compound  method  remark  result
tetragonal HgCdTe2(001) [zincblende (100)] on top of trigonal Te(10-10)  r²SCAN+rVV10  -  ideal work of separation 0.280 J/m^2; minimum interfacial distance 3.41 Å; interface dipole potential 0.136 eV
R-3c AlF3(11-20) on F-43m ZnTe(110)  r²SCAN+rVV10  -  ideal work of separation 0.454 J/m^2; minimum interfacial distance 2.04 Å; interface dipole potential 1.73 eV
A15 Nb3Au(111) on top of fcc Au(111)  r²SCAN+rVV10  -  ideal work of separation 3.46 J/m^2; minimum interfacial distance 2.73 Å; CPD -1.32 eV
cubic GaP(100) on top of hexagonal MgTe(11-20)  r²SCAN+rVV10  -  ideal work of separation 0.901 J/m^2; minimum interfacial distance 2.54 Å; interface dipole potential -0.349 eV
tetragonal BaMoO4(112) on top of cubic FeS2(100), coincidence cell 2  r²SCAN+rVV10  -  ideal work of separation 0.781 J/m^2; minimum interfacial distance 1.96 Å; interface dipole potential -0.602 eV
orthorhombic FeP2(001) on top of cubic ZrO2(110), coincidence cell 2  r²SCAN+rVV10  -  ideal work of separation 1.65 J/m^2; minimum interfacial distance 1.67 Å; interface dipole potential 1.70 eV
cubic Cs2TeBr6(100) on top of tetragonal BaTiO3(100)  r²SCAN+rVV10  -  ideal work of separation 0.215 J/m^2; minimum interfacial distance 2.77 Å; interface dipole potential 0.894 eV
Im-3m Li(100) on Pm-3m TmAu(100), fit 4  r²SCAN+rVV10  -  ideal work of separation 2.28 J/m^2; minimum interfacial distance 2.76 Å; CPD -1.50 eV
rock-salt ErAs(100) on top of rutile RuO2(110)  r²SCAN+rVV10  -  ideal work of separation 1.62 J/m^2; minimum interfacial distance 2.11 Å; CPD -1.40 eV
Ni(111) on BiOCl(001)  r²SCAN+rVV10  this method failed a lab check: a work of adhesion's change between two substrates  ideal work of separation 0.500 J/m^2; work of adhesion (limited to the metal's work of cohesion) 0.505 J/m^2; contact angle 143 degrees
P63mc CdSe(10-10) on R-3m UO2F2(0001)  r²SCAN+rVV10  -  ideal work of separation 0.274 J/m^2; minimum interfacial distance 2.83 Å; interface dipole potential -0.554 eV
Mg(0001) on TiN(001)  r²SCAN+rVV10  -  ideal work of separation 1.08 J/m^2; work of adhesion (limited to the metal's work of cohesion) 1.08 J/m^2; contact angle 51.3 degrees; interface distance d_int 2.41 Å
D022 NbGa3(001) on top of trigonal PtSe2(0001)  r²SCAN+rVV10  -  ideal work of separation 1.11 J/m^2; minimum interfacial distance 2.59 Å; CPD -0.535 eV
orthorhombic Si2N2O(100) on top of tetragonal KInTe2(211)  r²SCAN+rVV10  -  ideal work of separation 1.02 J/m^2; minimum interfacial distance 2.10 Å; interface dipole potential 1.71 eV
tetragonal LaOF(101) on top of cubic BeS(111)B, coincidence cell 2  r²SCAN+rVV10  -  ideal work of separation 1.14 J/m^2; minimum interfacial distance 1.49 Å; interface dipole potential -1.80 eV
fcc Pt(111) on top of bcc Ra(111)  r²SCAN+rVV10  -  ideal work of separation 2.86 J/m^2; minimum interfacial distance 2.80 Å; CPD 3.59 eV
Pm-3m AuZn(110) on Fm-3m TaN(100), fit 2  r²SCAN+rVV10  -  ideal work of separation 2.13 J/m^2; minimum interfacial distance 2.16 Å; CPD 1.68 eV
body-centered tetragonal In(101) on top of L12 CuAu3(111)  r²SCAN+rVV10  -  ideal work of separation 1.82 J/m^2; minimum interfacial distance 2.76 Å; CPD -1.19 eV
α2-Ti3Al(10-10) on top of monoclinic Al2O3(100)  r²SCAN+rVV10  this method failed a lab check: work of separation  ideal work of separation 1.42 J/m^2
tetragonal Sr4P2O(101) on top of rhombohedral ZnGeO3(0001)  r²SCAN+rVV10  -  ideal work of separation 1.89 J/m^2; minimum interfacial distance 2.29 Å; interface dipole potential -1.52 eV
orthorhombic Rh2S3(100) on top of tetragonal Ba2ZnN2(001)  r²SCAN+rVV10  -  ideal work of separation 1.12 J/m^2; minimum interfacial distance 3.09 Å; interface dipole potential 3.60 eV
2L-OsOCl2  r²SCAN+rVV10  -  W_sep 0.280 J/m^2; interlayer sliding stiffness 36.7 GPa/nm; interlayer gap between outermost atomic planes 2.38 Å
oP10-CrB4(001) on top of bcc Nb(110)  r²SCAN+rVV10  -  ideal work of separation 4.82 J/m^2; minimum interfacial distance 2.25 Å; CPD 0.175 eV
hexagonal Nb4AlC3(0001) on top of Pu2C3-type Y2C3(100), coincidence cell 2  r²SCAN+rVV10  -  ideal work of separation 2.73 J/m^2; minimum interfacial distance 2.11 Å; CPD 0.871 eV